DFT results

Task: estimate the r2SCAN meta-GGA result for a Sn7Be8TiAs12P4(110) slab (#1) (remark: perhaps lowered by a distortion).
Answer: surface energy 0.93 J m⁻²

Task: estimate the r2SCAN meta-GGA result for Zr6PtPb2 (P-62m).
Answer: E_form -0.52 eV per atom

Task: estimate the r2SCAN+rVV10 result for Ta2SrK2O7 (#139).
Answer: elongation of the crystal's equilibrium form 1, flatness of the Wulff construction 2.99, area fraction of the dominant facet family in the Wulff shape 62 %, mean surface energy of the equilibrium morphology 0.66 J m⁻², E_f of a 5 nm nanoparticle -2.967 eV per atom and Wulff shape sphericity Ψ 0.73

Task: estimate the r2SCANh result for Mg31NbC48 (Cm).
Answer: crystallographic density Dx 2.73 g/cc and energy above the lowest-energy combination of other phases 152 meV per atom